Simulation summary

Task: estimate the DFT (PBEsol) result for HfO$_2$, o-phase, Pbca, antipolar (clamped to the polar phase's (011) plane at +1% biaxial strain, in its own lowest orientation) (remark: not checked against measurements).
Answer: shortest edge of the pseudocubic cell 4.992 Å, middle edge of the pseudocubic cell 5.055 Å and longest edge of the pseudocubic cell 5.281 Å

Task: estimate the CCSD(T)//ωB97X-D3(BJ) result for the gas-phase dissociation ZrF3(OH) → ZrF3 + OH (remark: not checked against measurements).
Answer: bond dissociation energy at 0 K 5.59 eV

Q: What does RPBE//rev-vdW-DF2 give for the reaction SiCl2* → SiCl* + Cl* on Ni/Si-terminated NiSi(111) precovered with 3.5 Cl per nm² (1.16 nm² cell) (remark: the saddle has no imaginary mode on a rigid slab; the surface itself rearranges; the layer rearranges into a higher form than its reference, and a lower one may exist; any barrier to entering the layer is left out)?
A: The energy of the transition state relative to the gas-phase reactant is -0.45 eV.

Q: What does DFT (r2SCAN) give for SiC (P6$_3$mc) (4H polytype, in shear on (10-10) along [0001], other stresses relaxed) (remark: this method missed its lab check; the crystal gives way abruptly)?
A: The ideal shear strength (first peak of the true stress) is 38.0 GPa.

Task: estimate the DFT (r2SCAN) result for an O atom (bonded to 2 In and 1 Ga; 3.95 Å from the defect) at interstitial H (charge +1; as a hydroxyl; nearest metals Ga at 2.3 Å, In at 2.5 Å, In at 2.5 Å, Ga at 2.7 Å and Ga at 2.9 Å) in amorphous In-Ga mixed oxide with a molar In-to-Ga ratio of 1:2 (remark: not checked against measurements; a learned potential made the glass; without the cell's charged background, about 0.2 eV higher per unit of positive charge; with the core hole its sign may differ).
Answer: initial-state O 1s binding-energy shift (relative to its element's mean in the defect-free film) -0.44 eV and initial-state O 1s binding-energy shift (relative to the same atom without the defect) 0.20 eV

Task: estimate the RPBE//rev-vdW-DF2 result for Al(CH3CH(CH2)CH3)2Cp adsorbed on Al-terminated Al3Ti(110) (remark: the same calculation in rev-vdW-DF2 missed its lab check).
Answer: formation energy (against Al(CH3CH(CH2)CH3)2Cp(g)) 0.34 eV and formation energy (against Al(s), CH4(g) and H2(g)) 13.19 eV

Q: What does r2SCAN with HSE06 band edges give for a Be atom occupying a Si lattice site in ordered Ge$_{0.25}$Si$_{0.75}$ (P$\bar{4}$m2) (an ordered alloy, on the 2g site with 2 Si + 2 Ge neighbours at a mean 2.38 Å) (remark: this method missed its lab check)?
A: The transition level above valence band (-1/-2) is 0.31 eV and the transition level below conduction band (-1/-2) is 0.61 eV.

Q: What does RPBE-D3//r2SCAN+rVV10 give for W(CO)6 adsorbed on amorphous SiO2 with 4.1 OH per nm² (coverage 0.69 per nm², intact) (remark: the same calculation in r2SCAN+rVV10 missed its lab check; one small patch, and a learned potential made the glass; the surface is metastable, as it has a lower form)?
A: The adsorption energy (negative if bound) is -0.73 eV.

Task: estimate the CCSD(T)//ωB97X-D3(BJ) result for the gas-phase dissociative electron attachment e⁻ + SiCpMe → SiMe + Cp⁻ (remark: not checked against measurements).
Answer: thermochemical threshold energy at 0 K 1.21 eV

Task: estimate the DFT (r2SCAN) result for an O atom (bonded to 1 In and 2 Ga; 3.79 Å from the defect) at interstitial H (charge +1; as a hydroxyl; nearest metals Ga at 2.4 Å, Ga at 2.6 Å, Zn at 2.6 Å, Zn at 2.9 Å and Ga at 3.0 Å) in InGaZnO$_4$ (amorphous, low density, 5.53 g/cm³) (remark: not checked against measurements; a learned potential made the glass; without the cell's charged background, about 0.2 eV higher per unit of positive charge; with the core hole its sign may differ).
Answer: initial-state O 1s binding-energy shift (relative to its element's mean in the defect-free film) 0.40 eV and initial-state O 1s binding-energy shift (relative to the same atom without the defect) 0.14 eV

Q: What does TASK give for O-vacancy defect near the interface of an amorphous HfO$_2$ film on amorphous InGa$_3$Zn$_2$O$_8$ (6.3 Å into the amorphous InGa3Zn2O8 from interface 1) (remark: one site in one model; a nearby site is lower; a lower state of another sort isn't counted; a lower structure may be missing; the same calculation in HSE06 missed its lab check)?
A: The transition level above valence band of amorphous InGa3Zn2O8 (+2/0) is 1.38 eV.

Q: What does r2SCAN-D4//ωB97X-D3(BJ) give for the gas-phase dissociative electron attachment e⁻ + Te(NMe2) → Te⁻ + NMe2 (remark: not checked against measurements)?
A: The thermochemical threshold energy at 0 K is -0.15 eV.

Q: What does DFT (r2SCAN) give for Si-terminated fluorite NiSi2(111) with 4.0 O atoms per nm², deposited at random and annealed (mean of 2 samples, cut with its top layer 0.78 Å above the next (Ni) layer, 151 Å² surface cell)?
A: The mean Ni-O bond length between added atoms and the substrate is 1.98 Å and the mean Si-O bond length between added atoms and the substrate is 1.67 Å.

Q: What does DFT (r2SCAN) give for H at an interstitial site in amorphous In-Ga-Zn oxide (In:Ga:Zn = 1:1:2 at. ratio) (charge 0, with H bonded to Zn at 1.73 Å, Zn at 1.96 Å, and 2.28 Å from the nearest O) (remark: a learned potential made the glass)?
A: The Bader charge of H is -0.20 e.

Q: What does r2SCAN+rVV10 give for a freestanding Hf$_{0.5}$Zr$_{0.5}$O$_2$ membrane with (110) faces and 8 cation layers, derived from the polar oIII polymorph (Pca2_1) (polar axis c, Hf and Zr in alternate planes, with 2 × (O replaced by 2 F) on each face per 37 Å² cell) (remark: not checked against measurements)?
A: The mean cation Bader charge in cation layer 1 (counted from the surface, mean of both faces) is 2.72 e, the mean cation Bader charge in cation layer 2 (counted from the surface, mean of both faces) is 2.68 e, the mean cation Bader charge in cation layer 3 (counted from the surface, mean of both faces) is 2.67 e and the mean cation Bader charge in cation layer 4 (counted from the surface, mean of both faces) is 2.67 e.

Q: What does ωB97M-V//ωB97X-D3(BJ) give for the gas-phase dissociation GaHI2⁺ → GaHI⁺ + I (remark: not checked against measurements)?
A: The dissociation energy at 0 K is 0.85 eV.

Task: estimate the hybrid DFT (HSE06) result for a Ni atom occupying a B lattice site in h-BN (remark: a charge may not be stable; this method missed its lab check).
Answer: lowest stable charge -2 e

Q: What does ωB97M-V//ωB97X-D3(BJ) give for the gas-phase dissociative ionization e⁻ + MoOCl(OiPr) → MoO(OiPr) + Cl⁺ + 2 e⁻ (remark: not checked against measurements)?
A: The thermochemical threshold energy at 0 K is 17.36 eV.

Task: estimate the r2SCAN+rVV10 result for the reaction SiH2Cl2(g) → SiH2Cl* + Cl* (dissociative adsorption) at the two atoms of one dimer (bare Si and bare Si) on Si(001)-(2×1):H with one P atom in the nearest like top-layer position not directly bonded to the reaction site, which is itself not part of the H coverage (no H on P, 2.36 nm² cell) (remark: this method missed its lab check on barriers).
Answer: activation barrier (from the adsorbed state) 0.06 eV, transition-state energy (relative to the separated reactants) -0.34 eV, reverse barrier 2.06 eV and overall barrier (largest rise from any state to a later one) 0.06 eV

Q: What does r2SCAN+rVV10 give for Be-doped tetragonal (P42/nmc) ZrO$_2$ with Be on 3.12% of cation sites and compensating vacancies on 1.56% of O sites (clamped to the polar phase's (111) plane at +2% biaxial strain, in its own lowest orientation, one quasi-random Zr31BeO63 cell) (remark: the tetragonal cell is distorted, and is tetragonal only on average)?
A: The mean Bader charge of Be is 1.77 e, the mean Bader charge of Zr is 2.69 e and the mean Bader charge of O is -1.35 e.

Q: What does r2SCAN+rVV10//rev-vdW-DF2 give for the surface dissociation step CH$_3$CH* + * → CH$_2$CH* + H* on Co/Si-terminated CoSi(100) (remark: not checked against measurements; the slab's lower magnetic state isn't used)?
A: The reaction energy (each species adsorbed separately) is -0.05 eV.

Q: What does r2SCAN + a Boltzmann size-effect model give for Cr3Si-type Mo$_3$Si ((111) top surface, current in that plane and perpendicular to [10-1], single crystal with fully diffuse surfaces) (remark: not checked against measurements; its bulk resistivity comes from a calculation that missed its lab check)?
A: The thin-film resistivity at 295 K (5 nm thick) is 21.3 μΩ cm, the thin-film resistivity at 295 K (10 nm thick) is 17.2 μΩ cm and the thin-film resistivity at 295 K (20 nm thick) is 15.0 μΩ cm.

Q: What does r2SCAN + Boltzmann transport with a constant mean free path give for KAu$_4$Sn$_6$ (Fddd) (r2SCAN structure, axes a < b < c) (remark: not checked against measurements)?
A: The transverse orbital magnetoresistance Δρ/ρ (averaged over three axes, with field times mean free path at 100 T nm) is 7.3 %, the transverse orbital magnetoresistance Δρ/ρ (averaged over three axes, with field times mean free path at 1000 T nm) is 130 %, the longitudinal orbital magnetoresistance Δρ/ρ (averaged over three axes, with field times mean free path at 100 T nm) is 3.9 % and the longitudinal orbital magnetoresistance Δρ/ρ (averaged over three axes, with field times mean free path at 1000 T nm) is 38 %.

Task: estimate the ωB97M-V/SMD//B3LYP-D4 with no outer waters result for [Ce(C$_6$H$_4$O$_2$)(H$_2$O)$_7$]⁺(aq) (tricapped trigonal prismatic, doublet, ligand bound by 2 phenolic O; ligand, in any protonation state: catecholate).
Answer: lowest Wiberg bond order from Ce to the ligand's phenolic O 0.48, highest Wiberg bond order from Ce to the ligand's phenolic O 0.51, lowest Wiberg bond order from Ce to water 0.22 and highest Wiberg bond order from Ce to water 0.27

Q: What does RPBE + defect scattering theory give for interstitial C in Rh (Fm-3m)?
A: The residual resistivity in the dilute limit is 1.66 μΩ cm per at.%.

Task: estimate the ωB97M-V//ωB97X-D3(BJ) result for gaseous SiMe(CF3) (name: methyl(trifluoromethyl)silicon).
Answer: adiabatic electron affinity 1.26 eV

Task: estimate the scalar-relativistic PBE0 result for the isolated neutral I–Hf diatomic system (lowest electronic state found, spin-unrestricted) (remark: unlike r2SCAN's).
Answer: net number of unpaired spins (0.4 Å apart) 3 and net number of unpaired spins (1.6 Å apart) 1

Q: What does PBE0-D3(BJ)//ωB97X-D3(BJ) give for the gas-phase ion-pair formation e⁻ + SiCl2(NHtBu) → SiCl(NHtBu)⁺ + Cl⁻ + e⁻ (remark: not checked against measurements)?
A: The thermochemical threshold energy at 0 K is 7.59 eV.

Task: estimate the optB88-vdW//rev-vdW-DF2 result for the reaction CpH* → (Cp)* + H* on Si-terminated hexagonal MoSi2(10-11) (remark: the same calculation in rev-vdW-DF2 missed its lab check).
Answer: activation barrier from the adsorbed reactant 0.98 eV and energy of the transition state relative to the gas-phase reactant -0.33 eV

Q: What does DFT (r2SCAN) give for an In atom (bonded to 5 O; 2.95 Å from the defect) at interstitial H (charge -1; as H on metal; nearest metals In at 1.8 Å, In at 2.1 Å, In at 2.9 Å, In at 2.9 Å and In at 3.2 Å) in amorphous In-Ga-Zn oxide (In:Ga:Zn = 10:1:1) (remark: such values missed their lab check, which had only other elements; a learned potential made the glass; usually not the lowest form at this charge)?
A: The quadrupole coupling C_Q of ¹¹⁵In is 145 MHz and the field-gradient asymmetry η is 0.86.

Q: What does r2SCAN ΔSCF on r2SCAN+rVV10 geometries give for a Ge atom (in GeH3; bonded to 3 H, and to 3 Ru of the surface) of reacted GeH4 (split into GeH3 (on Ru) and H (on Ru)) on (2×2)-O/Ru(0001) (0.25 ML, hcp hollow) (coverage 0.99 per nm²) (remark: its lab check passed, but had no case like this; a 3p hole stands in for the 3d one; other products may be lower)?
A: The core-level Ge 3d5/2 binding energy (from the Fermi level, calibrated to one measured line) is 29.20 eV.

Task: estimate the hybrid DFT (HSE06) result for V_O with added S near the a-SiO$_2$/a-InGaZnO$_4$ interface (model 2) (0.5 Å into the amorphous InGaZnO4 from interface 1) (remark: one site in one model).
Answer: net spin moment (charge state 0) 0.00 μB, length of the S atom's shortest bond, to Si (charge state 0) 2.177 Å and intrinsic atomic orbital (IAO) charge of the S atom (charge state 0) -0.71 e